Task: estimate the DFT-PBEsol result for a (0 0 1) slab of Hf3C2N (Immm, no. 71) (film 4.9 angstroms in thickness).
Answer: calculated E_gap 0.0 eV

Q: What does DFT (LDA) give for ordered PbCdSe1.5S0.5 (I4/mmm, no. 139)?
A: The density of electronic states g(E) within roughly 0.4 eV on either side of the Fermi level is 0.168 states/eV per atom.